First-principles data

Within DFT (r2SCAN), YbAl2Si2 (P-3m1) is found to have an electric field gradient (EFG) Vzz at aluminum nuclei of 0.05 ×10²¹ V/m², an asymmetry parameter of the electric field gradient at Al of 0.00, a magnitude of the Al quadrupole coupling constant of 0.183 MHz, a maximum aluminum nuclear quadrupole resonance (NQR) frequency of 0.055 MHz and an electric field gradient (EFG) Vzz at silicon nuclei of -0.03 ×10²¹ V/m².

Mn3C2 (R-3c) was studied in DFT (r2SCAN), where its DOS at EF equals 0.24 per eV per atom.

SrCa3Ni2 (C2/m) was studied in r2SCAN+rVV10, where its electric field gradient (EFG) Vzz at strontium nuclei equals -4.01 ×10²¹ V/m², its asymmetry parameter of the electric field gradient at Sr equals 0.07, its magnitude of the Sr quadrupole coupling constant equals 29.6 MHz and its maximum strontium nuclear quadrupole resonance (NQR) frequency equals 4.93 MHz.

Within DFT (r2SCAN), Zr5FePb3 (P63/mcm) is found to have a 4d orbital population per Zr atom (occupied states) of 3.1, a DOS-weighted average of E − EF over occupied Zr 4d states of -1.64 eV, a 3d orbital population per Fe atom (occupied states) of 6.7, a DOS-weighted average of E − EF over occupied Fe 3d states of -2.27 eV, a 6s orbital population per Pb atom (occupied states) of 1.5 and a DOS-weighted average of E − EF over occupied Pb 6s states of -9.20 eV.

Within r2SCAN+rVV10, CsRe3S4Br2 (P21/c) is found to have a 4p orbital population per Br atom (occupied states) of 5.5 and a DOS-weighted average of E − E_VBM over occupied Br 4p states of -1.90 eV.

Ca2Au3Al (Cm) was studied in DFT (r2SCAN) (remark: metallic, and in good metals electrons carry most of the heat), where its B/G ratio equals 3.35, its longitudinal speed of sound equals 3.37 km s⁻¹, its shear wave velocity equals 1.56 km s⁻¹, its Debye-averaged speed of sound equals 1.75 km s⁻¹, its ΘD equals 186 K and its amorphous limit of the lattice thermal conductivity equals 0.46 W/(m·K).

Within DFT (r2SCAN), Hf4InGeN2 (P-6m2) is found to have a bulk modulus B0 of 166 GPa.

Y6Se5S (C2/m) was studied in DFT (r2SCAN), where its shear modulus G equals 42.0 GPa, its elastic modulus (E) equals 107 GPa, its Poisson coefficient equals 0.28, its ρ equals 5.64 g/cm³, its bulk modulus −V(∂P/∂V) equals 80.2 GPa and its universal anisotropy factor AU equals 1.6.

Sc6NbTe2 (P-62m) was studied in DFT (r2SCAN), where its bulk modulus B0 equals 64 GPa.

SrMgRhZn (R3m) was studied in DFT (r2SCAN), where its ⟨V_Bader⟩(Sr) equals 23.1 Å³, its ⟨V_Bader⟩(Mg) equals 14.0 Å³, its ⟨V_Bader⟩(Rh) equals 35.9 Å³ and its ⟨V_Bader⟩(Zn) equals 22.8 Å³.

Within DFT (r2SCAN), Sc2Co5SnB2 (P4/mbm) is found to have a 5p orbital population per Sn atom (occupied states) of 3.0, a DOS-weighted average of E − EF over occupied Sn 5p states of -4.12 eV, a 2p orbital population per B atom (occupied states) of 2.7 and a DOS-weighted average of E − EF over occupied B 2p states of -4.16 eV.

LaAu5Al2 (Immm) was studied in DFT (r2SCAN), where its electric field gradient (EFG) Vzz at lanthanum nuclei equals -8.93 ×10²¹ V/m², its asymmetry parameter of the electric field gradient at La equals 0.95, its magnitude of the La quadrupole coupling constant equals 44.5 MHz, its maximum lanthanum nuclear quadrupole resonance (NQR) frequency equals 8.60 MHz, its electric field gradient (EFG) Vzz at aluminum nuclei equals 2.34 ×10²¹ V/m² and its asymmetry parameter of the electric field gradient at Al equals 0.53.

Rb2Pb2TeO6 (C2/m) was studied in DFT (r2SCAN), where its shortest Te–O bond length equals 1.91 Å, its shortest Pb–O bond length equals 2.38 Å and its shortest Rb–O bond length equals 2.78 Å.

Within r2SCAN+rVV10, C10H8Br2Cl2CuN2 (P21/c) is found to have an electric field gradient (EFG) Vzz at chlorine nuclei of 12.0 ×10²¹ V/m², an asymmetry parameter of the electric field gradient at Cl of 0.36, a magnitude of the Cl quadrupole coupling constant of 23.8 MHz and a maximum chlorine nuclear quadrupole resonance (NQR) frequency of 12.1 MHz.

Within r2SCAN+rVV10, C9H9BrO (P21/c) is found to have a magnitude of the Br quadrupole coupling constant of 514 MHz and a maximum bromine nuclear quadrupole resonance (NQR) frequency of 257 MHz.

Within DFT (r2SCAN), Mn6Co5Ru (Immm) is found to have a bulk modulus B0 of 201 GPa.